Simulation summary

Within HSE06 + SOC, holes in BaPtS₂O₈ (C2/m) (remark: The holes are so heavy that they may hop rather than move in bands, which the calculation assumes) is found to have a 600 K Seebeck coefficient when doped to 1e+18 carriers per cubic centimeter of 781 uV/K, a 600 K Seebeck coefficient when doped to 1e+19 carriers per cubic centimeter of 582 uV/K, a 600 K Seebeck coefficient when doped to 1e+20 carriers per cubic centimeter of 383 uV/K and a 600 K Seebeck coefficient when doped to 1e+21 carriers per cubic centimeter of 179 uV/K.

Within HSE06 + SOC, electrons in ZnSb2F8 (C2/m) is found to have a 900 K Seebeck coefficient when doped to 1e+18 carriers per cubic centimeter of -773 uV/K, a 900 K Seebeck coefficient when doped to 1e+19 carriers per cubic centimeter of -574 uV/K, a 900 K Seebeck coefficient when doped to 1e+20 carriers per cubic centimeter of -377 uV/K and a 900 K Seebeck coefficient when doped to 1e+21 carriers per cubic centimeter of -186 uV/K.

Within HSE06 + SOC, holes in InLa₃O₆ (Cmc2₁) is found to have a 900 K Seebeck coefficient when doped to 1e+18 carriers per cubic centimeter of 810 uV/K, a 900 K Seebeck coefficient when doped to 1e+19 carriers per cubic centimeter of 612 uV/K, a 900 K Seebeck coefficient when doped to 1e+20 carriers per cubic centimeter of 414 uV/K and a 900 K Seebeck coefficient when doped to 1e+21 carriers per cubic centimeter of 220 uV/K.

Within DFT-r2SCAN, TiPb₃O₅ (P2₁) (remark: signs depend on the cell's orientation) is found to have a lattice contribution to the linear electro-optic coefficient r43 of -2.17 pm/V, a lattice contribution to the linear electro-optic coefficient r32 of -2.05 pm/V, a lattice contribution to the linear electro-optic coefficient r22 of 0.84 pm/V, a lattice contribution to the linear electro-optic coefficient r41 of -1.05 pm/V, a lattice contribution to the linear electro-optic coefficient r63 of -0.13 pm/V and a lattice contribution to the linear electro-optic coefficient r12 of 0.27 pm/V.

Electrons in Th3P4 (I-43d) was studied in HSE06 + SOC, where its 600 K Seebeck coefficient when doped to 1e+18 carriers per cubic centimeter equals -411 uV/K, its 600 K Seebeck coefficient when doped to 1e+19 carriers per cubic centimeter equals -291 uV/K, its 600 K Seebeck coefficient when doped to 1e+20 carriers per cubic centimeter equals -122 uV/K and its 600 K Seebeck coefficient when doped to 1e+21 carriers per cubic centimeter equals -49 uV/K.

Within r²SCAN + SOC, molybdenum trioxide (P4/nmm) (remark: The undoped crystal's own electrons and holes change the coefficient by 10 μV/K or more up to 10²⁰ per cm³ at 300 K, up to 10²⁰ at 600 K and up to 10²¹ at 900 K, and the second set's often at heavier doping and lower temperature too. Those values, of which some even have their sign reversed, hang on the gap, and on giving electrons and holes the same relaxation time. r2SCAN usually makes a gap too narrow. HSE06 gives these bands a gap of 0.82 eV) is found to have an intrinsic carrier concentration at 300 K of 9.3e+18 cm⁻³, an intrinsic carrier concentration at 600 K of 5.5e+19 cm⁻³ and an intrinsic carrier concentration at 900 K of 1.2e+20 cm⁻³.

Within PBEsol + SOC, CaIrGe3 (I4mm) is found to have a superconducting transition temperature for μ* = 0.10 of 1.2 K and a superconducting transition temperature for μ* = 0.16 of 0.31 K.

Within r²SCAN + SOC, D023 InPd₃ (remark: The undoped crystal's own electrons and holes change the coefficient by 10 μV/K or more up to 10²¹ per cm³ at 300 K, up to 10²¹ at 600 K and up to 10²¹ at 900 K, and the second set's often at heavier doping and lower temperature too. Those values, of which some even have their sign reversed, hang on the overlap, and on giving electrons and holes the same relaxation time) is found to have a Seebeck coefficient at zero doping and 300 K with 1/τ(E) ∝ DOS(E) of -6 uV/K, a Seebeck coefficient at zero doping and 600 K with 1/τ(E) ∝ DOS(E) of -18 uV/K and a Seebeck coefficient at zero doping and 900 K with 1/τ(E) ∝ DOS(E) of -24 uV/K.

Within r²SCAN+rVV10, C₈H₁₈Cl₄Si₂ (P1̄) is found to have a silicon phonon band centre of 421 cm⁻¹, a carbon phonon band centre of 757 cm⁻¹, a hydrogen phonon band centre of 1627 cm⁻¹ and a chlorine phonon band centre of 171 cm⁻¹.

Within DFT-r2SCAN, thallium aluminum molybdate (P3̄m1) is found to have a nearest-neighbour bond length d(Mo–O) of 1.72 Å, a nearest-neighbour bond length d(Al–O) of 1.89 Å and a nearest-neighbour bond length d(Tl–O) of 2.99 Å.

Within DFT-HSE06, sodium trithiophosphate (Cmc2₁) is found to have an optical permittivity ε_opt of 3.23, a refractive index n of 1.80, a linear birefringence of 0.157, a reflectance in the transparent region below the gap of 0.081 and a clamped-ion polarisability of 16.5 Å³ per formula unit.

NiSrF₅ (C2/c) was studied in r²SCAN+U (remark: has imaginary modes), where its maximum imaginary frequency in the phonon spectrum (given as negative) equals -23 cm⁻¹, its high-frequency edge of the phonon DOS equals 709 cm⁻¹ and its highest zone-center longitudinal optical phonon frequency equals 709 cm⁻¹.